Calculated properties

Calculations on bismuth at the selenium position (BiSe) (site 2 of 4) in ordered W0.5Mo0.5Se2 (P-3m1) (12.5% Bi-doped) with hybrid DFT (HSE06) (remark: doubtful) yield a net spin magnetization integrated over the cell of 0.167 Bohr magnetons and a highest spin magnetic moment among all atomic sites of 0.057 Bohr magnetons.
With DFT-PBE, we obtain for Heusler Ni2MnSb (110) (Fm-3m) (film thickness 4.2 Å) an electronic DOS in a window of about ±0.2 eV centered on the Fermi energy of 0.754 states/eV per atom, a spin polarization P close to the Fermi level of -20.63 % and a highest spin magnetic moment among all atomic sites of 3.720 Bohr magnetons.
With DFT-PBEsol, we obtain for Nb2Hf3C5 (R-3m) an electronic DOS in a window of about ±0.4 eV centered on the Fermi energy of 0.277 states/eV per atom, a G_Hill of 205.9 GPa, a modulus of elasticity (Hill average) of 495.6 GPa, an elastic stiffness c11 of 544.0 GPa, an elastic stiffness c12 of 133.0 GPa and an elastic stiffness c13 of 158.2 GPa.
Calculations on Cd2Li4SiGeO8 (C2) with PBE+D3 (remark: doubtful) yield a directional harmonic mean hole mass ⟨1/mh*⟩⁻¹ of 2.754 m₀.
With HSE06@PBE, we obtain for chalcopyrite MgGeP2 a calculated direct band gap of 2.151 eV. As measured, MgGeP2 (sphalerite, F-43m) has a band gap of 2.0 eV.
Calculations on the (10-10) surface of Ti2CN (R-3m) (4.3 Å film) with rev-vdW-DF2 yield a work function of 4.52 eV.
With HSE06@PBE, we obtain for a sheet of BiSbSe2Te (R3m) (2 layers) an ionization potential of 5.65 eV.
Calculations on Al2In3As2Sb3 (100) (Imm2) (film thickness 4.4 Å) with DFT (r2SCAN) (remark: doubtful: it includes the strain energy of another functional's geometry) yield a surface energy of 0.47 J m-2.